Simulation summary

formula, symmetry, system, functional, remark, result
"Nb(110) surface, no adsorbates or surface termination groups", -, "reaction N2H4 → NHNH2* + H* (dissociative adsorption), 1.23 nm² cell", transition-state theory on r²SCAN+rVV10, this method missed its lab check on barriers, "log10 of the rate constant of crossing the barrier in s⁻¹ (from the adsorbed state, 100 °C) 9.7; log10 of the rate constant of crossing the barrier in s⁻¹ (from the adsorbed state, 200 °C) 10.2; log10 of the rate constant of crossing the barrier in s⁻¹ (from the adsorbed state, 300 °C) 10.6; log10 of the rate constant of crossing the barrier in s⁻¹ (from the adsorbed state, 400 °C) 10.9"
amorphous In-Zn oxide (In:Zn = 1:3), -, "O atom (bonded to 1 In and 4 Zn; 3.95 Å from the defect) at an O vacancy holding one H (charge -1; as H on metal; the missing O was bonded to 1 In and 3 Zn; nearest metals In at 1.5 Å, Zn at 1.8 Å, Zn at 1.9 Å, Zn at 2.2 Å and In at 3.3 Å)", LAK on r²SCAN geometries, "such values missed their lab check; a learned potential made the glass; it may ionize in a larger cell; metals trap two of the electrons, and in HSE06 such forms are almost never as stable as charge +1; the sign means little, as η is near 1", quadrupole coupling C_Q of ¹⁷O -1.55 MHz
"a single Ir adatom at a B step (with a triangular microfacet), with Co in every second site of its edge, of Ir(111)", -, -, RPBE, "the adatom is metastable, as it's lower once it enters or rearranges the surface; the added element's arrangement is assumed", energy at the step's foot relative to the terrace -0.770 eV
m-HfO2, -, "S–Ta defect pair (S_O–Ta_Hf), in its lowest form at each charge", DFT (r2SCAN), the supercell may bias an open shell's anisotropy; not checked against measurements, "slope of the formation energy with tensile biaxial strain in the (001) plane (charge -1, Fermi level at the valence band top) -284 meV/%; slope of the formation energy with tensile strain under uniaxial stress along [100] (charge -1, Fermi level at the valence band top) -73 meV/%"
amorphous Ga-Zn mixed oxide with a molar Ga-to-Zn ratio of 1:1, -, "O atom (bonded to 3 Ga and 1 Zn; to 2 Ga and 1 Zn without the defect; 3.58 Å from the defect) at an O vacancy (charge +2; the missing O was bonded to 2 Ga and 2 Zn; nearest metals Ga at 1.9 Å, Zn at 2.2 Å, Zn at 2.3 Å, Ga at 3.3 Å and Zn at 3.6 Å)", LAK on r²SCAN geometries, such values missed their lab check; a learned potential made the glass; includes a lasting rearrangement of the glass, quadrupole coupling C_Q of ¹⁷O -0.86 MHz
bilayer of MoSiGeN4 (N-Ge-N-Mo-N-Si-N from the bottom) on WSi2N4 sliding from AbBcBbA BaAcAaB to AbBcBbA CbBaBbC stacking, -, "sites lettered from the bottom, anions in capitals, strained to a common lattice", r²SCAN+rVV10, not checked against measurements, lattice constant 2.917 Å; biaxial strain of the WSi2N4 layer 0.76 %; biaxial strain of the MoSiGeN4 (N-Ge-N-Mo-N-Si-N from the bottom) layer -0.85 %; magnitude of the electrostatic potential step across a lone MoSiGeN4 layer on this lattice 0.576 V; change in the electrostatic potential step (vacuum above minus below) -81.2 mV; switchable 2D polarization (half the magnitude of the change in the vertical dipole per area) 0.360 pC/m
regular Si-O bond near the interface of SiO2 on relaxed Si0.25Ge0.75(001), -, "2.1 Å into the amorphous SiO2 from interface 1, total charge 0, reaction: among the atoms of Si-O + H2, a step that breaks Si-O and H-H and forms Si-H and O-H", hybrid DFT (HSE06), one path at one site in one model; a more direct path may be much lower; not checked against measurements, forward barrier 3.03 eV; reverse barrier 1.22 eV
amorphous hydrogenated carbon (a-C:H) containing 36 at.% hydrogen (C96H54 model), -, "reaction C-C + HBr → C-Br + H-C of one molecule with one C-C bond, at one 1.57 Å bond picked as typical, with the attacked C bonded to 1 H and 3 C, and the leaving C to 4 C at angles of 98°, 104° and 121° to the bond", r²SCAN on r²SCAN+rVV10 geometries, the same calculation in r2SCAN+rVV10 missed its lab check on reaction energies; the glass is a bond-switching model; the product is barely a minimum, "reaction energy (from the free gas and the empty glass, negative if favourable) 4.51 eV"
In1 P1, P63mc, "wurtzite structure, in tension along [0001], other stresses relaxed", DFT (r2SCAN), -, volume change (at 1% tensile strain) 0.6 %; volume change (at 2.5% tensile strain) 1.5 %; volume change (at 5% tensile strain) 3.0 %; volume change (at 7.5% tensile strain) 4.7 %; volume change (at 10% tensile strain) 6.5 %; volume change (at 12.5% tensile strain) 8.5 %
wurtzite GaN, P63mc, "P on N's site next to a vacancy of Ga, net spin 0 μB at charge -1 and 1 μB at charge -2", hybrid DFT (HSE06), "the same atoms are lower as another defect; a lower electronic state was found; such barriers missed their lab check, and real ones can be far lower", classical capture barrier from the configuration-coordinate curves (electron capture at charge -1) 0.05 eV; Marcus capture barrier (electron capture at charge -1) 0.01 eV
Al(111) (clean surface), -, "ordered monolayer of the sulfonic acid C18H38O3S (R-SO3H → RSO3* + ½ H2, R = octadecyl), 3.63 molecules per nm², 1 per cell", optB88-vdW on rev-vdW-DF2 geometries, not checked against measurements; a thicker slab binds a little more weakly, "reaction energy per molecule (from the uncoated surface and the gas, negative if favourable) -4.38 eV"
phosphosilicate glass with one P to eight Si (modelled as Si32P4O74), -, "reaction P=O + HCl → P(Cl)-OH of one molecule with one P=O bond, at one 1.45 Å bond picked for a low transition state and for a low product, with the attacked P bonded to 4 O, and the double bond's O to 1 P", r²SCAN on r²SCAN+rVV10 geometries, not checked against measurements; the glass is a bond-switching model, energy of the molecule beside the bond before it reacts (relative to the free gas and the empty glass) 1.13 eV